First-principles data

Formula; Space group; Method; Formation energy [eV per atom]
CuPd3Si2Sr2; P3m1; DFT-r2SCAN; -0.6